Computed values

GW (G0W0 from r2SCAN) gives CsLiZn2P2 (space group P-3m1) a computed band gap of 1.84 eV.
rSCAN gives Rh$_4$PtAl$_5$ (space group P4/mmm) a computed band gap of 0.00 eV.